DFT results

Q: What does PBEsol give for magnesium hexafluorotitanate (space group P-31c, no. 163)?
A: The energy of formation is -3.5 eV per atom.

Q: What does PET-OMat-S (machine-learned potential) give for Co1 Cu2 In3 (space group P-3m1, no. 164)?
A: The energy of formation is 0.1 eV per atom.

Q: What does vdW-DF3-opt2 give for Ag2 Mg1 S2 Se2 Si1 (space group C2, no. 5) (remark: doubtful: it includes the strain energy of another functional's geometry)?
A: The energy of formation is -0.6 eV per atom.

Task: estimate the r²SCAN result for Pt6Ni5Si (space group Cmmm).
Answer: energy of formation -0.2 eV per atom

Task: estimate the r2SCAN+rVV10 result for Pd2 Se3 (space group R-3m, no. 166).
Answer: energy of formation -0.3 eV per atom

Q: What does r²SCAN give for Ca4Ni4Cd (space group C2/m)?
A: The energy of formation is -0.1 eV per atom.

Q: What does MACE-MPA-0 (machine-learned potential) give for Au1 Pt7 Sn1 (space group Imm2, no. 44)?
A: The energy of formation is -0.1 eV per atom.

Q: What does PBEsol+D3 give for I4 K1 Sb1 (space group C2/m, no. 12)?
A: The energy of formation is -1.3 eV per atom.

Task: estimate the LAK result for B1 V2 (space group I4/mcm, no. 140) (remark: doubtful: it includes the strain energy of another functional's geometry).
Answer: energy of formation -0.6 eV per atom

Task: estimate the PET-OMat-S (machine-learned potential) result for Mo1 Ni1 Si7 Ti3 (space group Pmm2, no. 25).
Answer: energy of formation -0.2 eV per atom

Task: estimate the MACE-MPA-0 (machine-learned potential) result for KLiSeO4 (space group I-4m2).
Answer: energy of formation -1.0 eV per atom

Task: estimate the HSE06 result for La3 Ru2 Si3 (space group C2/m, no. 12) (remark: doubtful: it includes the strain energy of another functional's geometry).
Answer: energy of formation -0.7 eV per atom

Task: estimate the PBEsol result for Fe4 Mn1 Ni2 Pt4 Ru1 (space group P4mm, no. 99).
Answer: energy of formation -0.1 eV per atom

Q: What does RPA@r2SCAN give for Hf1 Ir1 Sn1 (space group P-62m, no. 189)?
A: The energy of formation is -0.8 eV per atom.

Q: What does r²SCAN give for O6 Pd2 Ti1 (space group P-31m, no. 162)?
A: The energy of formation is -1.4 eV per atom.

Task: estimate the PET-OMat-S (machine-learned potential) result for NbVTi4Si2C8 (space group Pm).
Answer: energy of formation -0.1 eV per atom

Task: estimate the r²SCAN result for Al7 N5 P2 (space group R3m, no. 160).
Answer: energy of formation -1.1 eV per atom

Q: What does PBEsol give for Ba1 Bi1 Ca1 F1 (space group P4/nmm, no. 129)?
A: The energy of formation is -2.0 eV per atom.

Task: estimate the PBEsol result for InCr5S8 (space group C2/m).
Answer: energy of formation -0.7 eV per atom

Task: estimate the PET-OMat-S (machine-learned potential) result for Al2 Ni7 (space group P-3m1, no. 164).
Answer: energy of formation -0.3 eV per atom

Q: What does PET-OMAD-S (machine-learned potential) give for C6 Hf2 Ti7 (space group P1, no. 1)?
A: The energy of formation is -0.8 eV per atom.

Task: estimate the PBEsol result for Co1 Fe9 Mn1 Pt1 (space group I4/mmm, no. 139) (I4/mmm order with 100% unlike pairs).
Answer: energy of formation 0.0 eV per atom

Q: What does HSE06 give for Al1 F6 Rb3 (space group I4/mmm, no. 139)?
A: The energy of formation is -3.2 eV per atom.

Task: estimate the HSE06 result for K2CP2 (space group C2/m).
Answer: energy of formation -0.2 eV per atom

Task: estimate the MACE-MPA-0 (machine-learned potential) result for O6 Pb1 Sn2 Zr1 (space group P4mm, no. 99).
Answer: energy of formation -2.0 eV per atom

Task: estimate the MS1 result for C1 Ga1 Hf1 Ta1 (space group P-3m1, no. 164).
Answer: energy of formation -0.6 eV per atom

Q: What does PBEsol give for O6 Ru2 Sr1 (space group P63/mcm, no. 193)?
A: The energy of formation is -1.6 eV per atom.

Task: estimate the PET-OMat-S (machine-learned potential) result for As1 Ba4 Br2 Sb1 (space group I-4m2, no. 119).
Answer: energy of formation -1.6 eV per atom

Q: What does AM05 give for C1 La5 Se4 (space group I4, no. 79) (remark: doubtful: it includes the strain energy of another functional's geometry)?
A: The energy of formation is -1.6 eV per atom.

Task: estimate the vdW-DF result for Cu1 Li2 Ni1 O4 (space group P2/m, no. 10) (remark: doubtful: it includes the strain energy of another functional's geometry).
Answer: energy of formation -1.2 eV per atom

Task: estimate the WC result for Cd2 Hg2 S1 Se3 (space group P3m1, no. 156).
Answer: energy of formation -0.4 eV per atom

Q: What does vdW-DF-cx give for 3R-Nb2CS2 (remark: doubtful: it includes the strain energy of another functional's geometry)?
A: The energy of formation is -1.2 eV per atom.